Calculated properties

When the product complex (PC) for the ligand exchange Ta(CH3)2Br3(g) + Al(CH3)3(g) → Ta(CH3)3Br2(g) + Al(CH3)2Br(g) (singlet) is calculated with ωB97X-D3(BJ), the entropy change from the isolated reactants at 298 K and 1 bar is -190.0 J/(mol K), the length of the additional Br-Al bond between the two reactants is 2.48 angstrom, the bond order (Mayer) of the additional Br···Al bonding interaction between the reactants is 0.55 and the sum of Hirshfeld charges on the atoms of the first reactant is 0.11 e. When a reaction intermediate of IrF6 + In(CH3)3 → Ir(CH3)F5 + In(CH3)2F (ligand exchange, gas phase) (quartet, whose only reacting bonds are the old Ir-F and the new In-F) is calculated with ωB97X-D3(BJ), the entropy change from the isolated reactants at 298 K and 1 bar is -104.8 J/(mol K), the length of the additional F-In bond between the two reactants is 2.27 angstrom, the bond order (Mayer) of the additional F···In bonding interaction between the reactants is 0.26, the sum of Hirshfeld charges on the atoms of the first reactant is -0.42 e and the net spin population on the first reactant fragment is 2.00. When the pre-reactive complex for gas-phase ligand exchange between RhCl(PF3)2 and SiH2I2 to form RhI(PF3)2 and SiH2ClI (singlet) is calculated with ωB97X-D3(BJ), the entropy change from the isolated reactants at 298 K and 1 bar is -183.7 J/(mol K) and the sum of Hirshfeld charges on the atoms of the first reactant is -0.14 e. We ran ωB97X-D3(BJ) on the product complex (PC) for the ligand exchange GaF3(g) + SiCl(CH3)3(g) → GaClF2(g) + SiF(CH3)3(g) (singlet) and found that its entropy change from the isolated reactants at 298 K and 1 bar is -144.2 J/(mol K) and its sum of Hirshfeld charges on the atoms of the first reactant is -0.15 e. When an intermediate of the gas-phase ligand exchange Co(acac)2 + SiCl4 → Co(acac)Cl + SiCl3OC(CH3)(CHC(CH3)(O)) (quartet, with both the old and the new bonds; acac: acetylacetonate) is calculated with ωB97X-D3(BJ), the entropy change from the isolated reactants at 298 K and 1 bar is -167.2 J/(mol K), the sum of Hirshfeld charges on the atoms of the first reactant is 0.25 e and the net spin population on the first reactant fragment is 2.93. When the pre-reactive complex for gas-phase ligand exchange between Mo(CH3)2F4 and Al(CH3)3 to form Mo(CH3)3F3 and Al(CH3)2F (singlet) is calculated with ωB97X-D3(BJ), the entropy change from the isolated reactants at 298 K and 1 bar is -164.1 J/(mol K) and the sum of Hirshfeld charges on the atoms of the first reactant is 0.30 e. We ran ωB97X-D3(BJ) on the reactant complex of the gas-phase ligand exchange Ru(Me-amd)2(CO)2 + SiH2I2 → Ru(Me-amd)I(CO)2 + SiH2IN(C(CH3)(NCH3))(CH3) (singlet; Me-amd: N,N'-dimethylacetamidinate) and found that its entropy change from the isolated reactants at 298 K and 1 bar is -208.5 J/(mol K), its length of the additional Ru-Si bond between the two reactants is 2.73 angstrom, its bond order (Mayer) of the additional Ru···Si bonding interaction between the reactants is 0.31, its length of the additional Ru-H bond between the two reactants is 1.72 angstrom, its bond order (Mayer) of the additional Ru···H bonding interaction between the reactants is 0.38 and its sum of Hirshfeld charges on the atoms of the first reactant is 0.43 e. When the reactant complex (RC) for Al(CH3)2Cl + (CH3)3CNH2 → Al((CH3)3CNH)(CH3)2 + HCl (protolysis, gas phase) (singlet) is calculated with ωB97X-D3(BJ), the entropy change from the isolated reactants at 298 K and 1 bar is -184.3 J/(mol K) and the sum of Hirshfeld charges on the atoms of the first reactant is -0.35 e. When the reactant complex of the gas-phase oxidative addition Ir(Me-amd)(CO) + CH3CH2I → Ir(Me-amd)(C2H5)I(CO) (singlet; Me-amd: N,N'-dimethylacetamidinate) is calculated with ωB97X-D3(BJ), the entropy change from the isolated reactants at 298 K and 1 bar is -181.6 J/(mol K) and the sum of Hirshfeld charges on the atoms of the first reactant is -0.24 e. We ran ωB97X-D3(BJ) on the reactant complex of the gas-phase protolysis RhF6 + HCOOH → Rh(HCOO)F5 + HF (quartet) and found that its entropy change from the isolated reactants at 298 K and 1 bar is -124.9 J/(mol K), its sum of Hirshfeld charges on the atoms of the first reactant is -0.39 e and its net spin population on the first reactant fragment is 2.07. When the product complex of the gas-phase abstraction Ru(CH2CHCH2)2(cod) + CH3 → Ru(cyclo[CH2CH2CHCHCH2CHCHCH])(CH2CHCH2)2 + CH4 (doublet; cod: 1,5-cyclooctadiene) is calculated with ωB97X-D3(BJ), the entropy change from the isolated reactants at 298 K and 1 bar is -83.9 J/(mol K), the sum of Hirshfeld charges on the atoms of the first reactant is 0.05 e and the net spin population on the first reactant fragment is 0.99. We ran ωB97X-D3(BJ) on the reactant complex of the gas-phase protolysis Cu(hfac)(vtms) + N2H4 → Cu(NH2NH)(vtms) + Hhfac (singlet; Hhfac: hexafluoroacetylacetone (enol), hfac: hexafluoroacetylacetonate, vtms: vinyltrimethylsilane, SiC5H12) and found that its entropy change from the isolated reactants at 298 K and 1 bar is -168.6 J/(mol K) and its sum of Hirshfeld charges on the atoms of the first reactant is -0.14 e. We ran ωB97X-D3(BJ) on the reactant complex of the gas-phase ligand exchange Hf(CH3)I3 + Al(CH3)3 → Hf(CH3)2I2 + Al(CH3)2I (singlet) and found that its entropy change from the isolated reactants at 298 K and 1 bar is -217.9 J/(mol K), its length of the additional Hf-Al bond between the two reactants is 2.63 angstrom, its bond order (Mayer) of the additional Hf···Al bonding interaction between the reactants is 0.27, its length of the additional Hf-C bond between the two reactants is 2.53 angstrom, its bond order (Mayer) of the additional Hf···C bonding interaction between the reactants is 0.48 and its length of the additional C-Al bond between the two reactants is 2.03 angstrom. We ran ωB97X-D3(BJ) on the reactant complex of the gas-phase abstraction Sc(Me-amd)Cp2 + OH → Sc(CH3NC(CH3)NCH2)Cp2 + H2O (doublet; Me-amd: N,N'-dimethylacetamidinate) and found that its entropy change from the isolated reactants at 298 K and 1 bar is -103.0 J/(mol K), its length of the additional Sc-O bond between the two reactants is 1.90 angstrom, its bond order (Mayer) of the additional Sc···O bonding interaction between the reactants is 0.93, its sum of Hirshfeld charges on the atoms of the first reactant is 0.29 e and its net spin population on the first reactant fragment is 1.00. When the product complex of the gas-phase ligand exchange Mo((CH3)3CN)2Cl2 + AlH3 → MoH((CH3)3CN)2Cl + AlH2Cl (singlet) is calculated with ωB97X-D3(BJ), the entropy change from the isolated reactants at 298 K and 1 bar is -170.4 J/(mol K), the length of the additional Mo-Al bond between the two reactants is 2.77 angstrom, the bond order (Mayer) of the additional Mo···Al bonding interaction between the reactants is 0.24, the length of the additional Mo-H bond between the two reactants is 1.99 angstrom, the bond order (Mayer) of the additional Mo···H bonding interaction between the reactants is 0.38 and the length of the additional N-Al bond between the two reactants is 1.94 angstrom. We ran ωB97X-D3(BJ) on the pre-reactive complex for gas-phase ligand exchange between Ti(CH3)Cl3 and AlH(CH3)2 to form TiHCl3 and Al(CH3)3 (singlet) and found that its entropy change from the isolated reactants at 298 K and 1 bar is -170.5 J/(mol K), its length of the additional Ti-Al bond between the two reactants is 2.98 angstrom, its bond order (Mayer) of the additional Ti···Al bonding interaction between the reactants is 0.22, its length of the additional Cl-Al bond between the two reactants is 2.25 angstrom, its bond order (Mayer) of the additional Cl···Al bonding interaction between the reactants is 0.66 and its sum of Hirshfeld charges on the atoms of the first reactant is -0.02 e. We ran ωB97X-D3(BJ) on the product complex (PC) for the ligand exchange RhF6(g) + BCl3(g) → RhClF5(g) + BCl2F(g) (quartet) and found that its entropy change from the isolated reactants at 298 K and 1 bar is -137.4 J/(mol K), its length of the additional F-B bond between the two reactants is 1.47 angstrom, its bond order (Mayer) of the additional F···B bonding interaction between the reactants is 0.73, its sum of Hirshfeld charges on the atoms of the first reactant is -0.15 e and its net spin population on the first reactant fragment is 1.98. We ran ωB97X-D3(BJ) on the product complex (PC) for the ligand exchange RhF6(g) + Ga(CH3)3(g) → Rh(CH3)F5(g) + Ga(CH3)2F(g) (quartet) and found that its entropy change from the isolated reactants at 298 K and 1 bar is -110.2 J/(mol K), its d(F–Ga) of the shorter extra bond linking the two reactants is 1.87 angstrom, its F–Ga Mayer bond order (shorter extra bond linking the reactants) is 0.58, its F–Ga bond length for the longer additional bond between the two reactants is 2.07 angstrom, its F–Ga Mayer bond order (longer extra bond linking the reactants) is 0.28 and its sum of Hirshfeld charges on the atoms of the first reactant is -0.64 e. We ran ωB97X-D3(BJ) on the pre-reaction complex of the gas-phase protolysis PtF6 + N2H4 → Pt(NH2NH)F5 + HF (triplet) and found that its entropy change from the isolated reactants at 298 K and 1 bar is -125.0 J/(mol K), its sum of Hirshfeld charges on the atoms of the first reactant is -0.62 e and its net spin population on the first reactant fragment is 1.00. We ran ωB97X-D3(BJ) on the product complex (PC) for the ligand exchange HfH3(CH3O)(g) + SiH4(g) → HfH4(g) + SiH3OCH3(g) (singlet) and found that its entropy change from the isolated reactants at 298 K and 1 bar is -132.9 J/(mol K), its length of the additional Hf-Si bond between the two reactants is 3.15 angstrom, its bond order (Mayer) of the additional Hf···Si bonding interaction between the reactants is 0.17 and its sum of Hirshfeld charges on the atoms of the first reactant is 0.05 e. When the encounter complex of Pt(CH3)2(CO) and HI en route to the oxidative-addition product PtH(CH3)2I(CO) in the gas phase (singlet) is calculated with ωB97X-D3(BJ), the entropy change from the isolated reactants at 298 K and 1 bar is -144.7 J/(mol K) and the sum of Hirshfeld charges on the atoms of the first reactant is -0.20 e. We ran ωB97X-D3(BJ) on the product complex (PC) for the ligand exchange Hf(CH3O)(CH3)3(g) + Al(CH3)3(g) → Hf(CH3)4(g) + Al(CH3O)(CH3)2(g) (singlet) and found that its entropy change from the isolated reactants at 298 K and 1 bar is -205.0 J/(mol K), its length of the additional C-Al bond between the two reactants is 2.05 angstrom, its bond order (Mayer) of the additional C···Al bonding interaction between the reactants is 0.76 and its sum of Hirshfeld charges on the atoms of the first reactant is 0.19 e. When the reactant complex of the gas-phase protolysis NbH3Cp2 + HI → NbH2Cp2I + H2 (singlet) is calculated with ωB97X-D3(BJ), the entropy change from the isolated reactants at 298 K and 1 bar is -134.1 J/(mol K) and the sum of Hirshfeld charges on the atoms of the first reactant is 0.07 e. We ran ωB97X-D3(BJ) on the pre-reactive complex for gas-phase ligand exchange between MoBr4 and SiCl4 to form MoBr3Cl and SiBrCl3 (triplet) and found that its entropy change from the isolated reactants at 298 K and 1 bar is -128.9 J/(mol K), its sum of Hirshfeld charges on the atoms of the first reactant is -0.02 e and its net spin population on the first reactant fragment is 2.00. When the reactant complex of the gas-phase abstraction Ni(tmeda)Cl2 + NH2 → Ni(CH3N(CH3)CH2CHN(CH3)CH3)Cl2 + NH3 (doublet; tmeda: tetramethylethylenediamine) is calculated with ωB97X-D3(BJ) (remark: spin-contaminated), the entropy change from the isolated reactants at 298 K and 1 bar is -161.6 J/(mol K), the length of the additional Ni-N bond between the two reactants is 2.02 angstrom, the bond order (Mayer) of the additional Ni···N bonding interaction between the reactants is 0.52, the length of the additional Cl-N bond between the two reactants is 2.60 angstrom, the bond order (Mayer) of the additional Cl···N bonding interaction between the reactants is 0.23 and the sum of Hirshfeld charges on the atoms of the first reactant is -0.02 e. When the reactant complex of the gas-phase abstraction Ru(cod)(CO)3 + CH3 → Ru(cyclo[CH2CH2CHCHCH2CHCHCH])(CO)3 + CH4 (doublet; cod: 1,5-cyclooctadiene) is calculated with ωB97X-D3(BJ), the entropy change from the isolated reactants at 298 K and 1 bar is -103.1 J/(mol K), the sum of Hirshfeld charges on the atoms of the first reactant is 0.00 e and the net spin population on the first reactant fragment is 0.02. We ran ωB97X-D3(BJ) on the reactant complex of the gas-phase oxidative addition CoH(PF3)3 + NH3 → CoH2(NH2)(PF3)3 (singlet) and found that its entropy change from the isolated reactants at 298 K and 1 bar is -157.4 J/(mol K) and its sum of Hirshfeld charges on the atoms of the first reactant is -0.29 e. We ran ωB97X-D3(BJ) on the pre-reaction complex of the gas-phase protolysis SiH2I2 + (CH3)2NNH2 → SiHI2NHN(CH3)2 + H2 (singlet) and found that its entropy change from the isolated reactants at 298 K and 1 bar is -172.2 J/(mol K) and its sum of Hirshfeld charges on the atoms of the first reactant is -0.21 e. We ran ωB97X-D3(BJ) on the precursor complex for gas-phase protolysis, RuOF4 + HN(CH3)2 → RuO(N(CH3)2)F3 + HF (singlet) and found that its entropy change from the isolated reactants at 298 K and 1 bar is -169.9 J/(mol K) and its sum of Hirshfeld charges on the atoms of the first reactant is -0.33 e. When the reactant complex of the gas-phase protolysis SnCl2 + CH3SH → Sn(CH3S)Cl + HCl (singlet) is calculated with ωB97X-D3(BJ), the entropy change from the isolated reactants at 298 K and 1 bar is -151.1 J/(mol K) and the sum of Hirshfeld charges on the atoms of the first reactant is -0.25 e. We ran ωB97X-D3(BJ) on the reactant complex of the gas-phase ligand exchange WBr5 + SiH(CH3)3 → WHBr4 + SiBr(CH3)3 (doublet) and found that its entropy change from the isolated reactants at 298 K and 1 bar is -167.7 J/(mol K), its sum of Hirshfeld charges on the atoms of the first reactant is -0.14 e and its net spin population on the first reactant fragment is 1.00. When the pre-reaction complex of the gas-phase protolysis Ti(NH2)2F2 + NH3 → Ti(NH2)3F + HF (singlet) is calculated with ωB97X-D3(BJ), the entropy change from the isolated reactants at 298 K and 1 bar is -151.3 J/(mol K) and the sum of Hirshfeld charges on the atoms of the first reactant is -0.29 e.